Calculated properties

The (100) surface plane of HfRhPtIn (space group #119) (film 4.2 angstroms in thickness) was studied in r2SCAN+SOC, where its electronic density of states near the Fermi level (within about 0.2 eV) equals 0.405 states/eV per atom.